Calculated properties

Hf<sub>2</sub>CN(110) surface (space group #129), d<sub>slab</sub> = 4.6 Å by r²SCAN+SOC (remark: doubtful) -> mean density of states in a window of roughly ±0.2 eV centred on E<sub>F</sub> 0.335 states/eV per atom
Ga<sub>2</sub>Cu<sub>2</sub>ScCa (space group #164) by r²SCAN -> mean density of states in a window of roughly ±0.2 eV centred on E<sub>F</sub> 0.427 states/eV per atom